First-principles data

Crystal	Symmetry	Theory	Remark	Energy of mixing from HfTiNi4 and HfTiW4 in the F-43m structure [meV/atom]
W2Ni2TiHf	Imm2	PET-OMat-S (machine-learned potential)	doubtful: the cell and its end members may not have kept one structure	138.8